First-principles data

Task: estimate the HISS result for a bismuth-for-silicon substitution (site 1 of 2) in two-layer pseudowollastonite (CaSiO₃) (substitution level 1/6).
Answer: calculated HOMO-LUMO gap 3.141 eV, total magnetization of the cell 1 Bohr magnetons and maximum spin magnetic moment on a single atom 0.404 Bohr magnetons